gas-phase reaction HfBr4 + HF → HfFBr3 + HBr | ωB97M-V//PBE0-D3(BJ) (remark: not checked against measurements; the barrier from the reactants' complex may be much higher) | Δ‡H (one step, 298 K, from separated reactants): 3.8 kJ/mol | one-step free-energy barrier at T = 298 K and p = 1 bar, measured from the isolated reactants: 41 kJ/mol | one-step free-energy barrier at T = 500 K and p = 1 bar, measured from the isolated reactants: 68 kJ/mol | one-step free-energy barrier at T = 700 K and p = 1 bar, measured from the isolated reactants: 94 kJ/mol
abstraction SiBr₄(g) + H(g) → SiBr₃(g) + HBr(g) | ωB97M-V//ωB97X-D3(BJ) (remark: this method missed its lab check on activation energies) | ΔH‡ (298 K, doublet path, vs. separated reactants): 48.7 kJ/mol
gas-phase reaction AlH2(dmap) → AlH(CH3N(CH2)CH2CH(CH3)O) + H2, dmap: 1-dimethylamino-2-propoxide | rev-vdW-DF2//PBE0-D3(BJ) (remark: the same calculation in ωB97M-V missed its lab check on main-group barriers) | ΔH‡ at 298 K for one step: 200.0 kJ/mol
the gas-phase ligand exchange BBr3 + Si2H6 → BHBr2 + SiH3SiH2Br | PBE0-D3(BJ)//ωB97X-D3(BJ) (remark: not checked against measurements) | singlet TS enthalpy relative to isolated reactants (T = 298 K): 62.7 kJ/mol
gas-phase formation of BCl₂SiH₃ and HCl from BCl₃ and SiH₄ by silylation | PBE0-D3(BJ)//ωB97X-D3(BJ) (remark: not checked against measurements) | singlet TS enthalpy relative to isolated reactants (T = 298 K): 158.9 kJ/mol
gas-phase reaction La(iPrCp)3 + HF → La(iPrCp)2F + iPrCpH | PBE0-D3(BJ) (remark: not checked against measurements; the saddle lies below the separated products; the reactants first form a complex; the barrier from the reactants' complex may be much higher) | Δ‡H (one step, 298 K, from separated reactants): -23.2 kJ/mol | Eyring activation entropy of one step at 298 K and 1 bar, with separated reactants as reference: -140 J/(mol K)
gas-phase reaction MoCl4(thf)2 + SiH4 → MoHCl3(thf)2 + SiH3Cl, thf: tetrahydrofuran | ωB97M(2)//PBE0-D3(BJ) (remark: not checked against measurements; oxidative addition wasn't searched) | Δ‡H (one step, 298 K, from separated reactants): 82.8 kJ/mol
gas-phase reaction Ge(OiPr)4 → Ge(OH)(OiPr)3 + propene | r2SCAN-D4//PBE0-D3(BJ) (remark: not checked against measurements) | enthalpy of activation, ΔH‡, at T = 298 K for one step: 222.5 kJ/mol
gas-phase reaction Hf(CH3O)3Cp + HOSiH2OSiH2OH → Hf(OSiH2OSiH2OH)(CH3O)3 + CpH, second reactant: a molecular model of a pair of neighbouring silanols; surface modeled: silica | PBE0-D3(BJ)//ωB97X-D3(BJ) (remark: not checked against measurements; a proton relay through the neighboring OH wasn't searched, and can be far lower; another of the model's groups binds in the highest saddle, which may lie too low) | singlet TS enthalpy relative to isolated reactants (T = 298 K): -12.4 kJ/mol
the gas-phase ligand exchange BCl3 + SiH(CH3)3 → BHCl2 + SiCl(CH3)3 | r2SCAN-D4//ωB97X-D3(BJ) (remark: not checked against measurements) | singlet TS enthalpy relative to isolated reactants (T = 298 K): 54.6 kJ/mol
gas-phase reaction Sn(OiPr)4 → SnH(OiPr)3 + Me2CO | ωB97M-V//PBE0-D3(BJ) (remark: not checked against measurements) | enthalpy of activation, ΔH‡, at T = 298 K for one step: 182.3 kJ/mol | ΔG^‡ for one step at 298 K, 1 bar: 177 kJ/mol | ΔG^‡ for one step at 500 K, 1 bar: 173 kJ/mol | ΔG^‡ for one step at 700 K, 1 bar: 169 kJ/mol
gas-phase reaction Ru(C2H5)Cp(CO) + C6H5OH → RuH(OC6H5)(C2H5)Cp(CO), second reactant: a molecular model of a phenolic hydroxyl; surface modeled: an oxidised carbon mask, or a resist | ωB97M-V//ωB97X-D3(BJ) (remark: not checked against measurements) | singlet TS enthalpy relative to isolated reactants (T = 298 K): 86.1 kJ/mol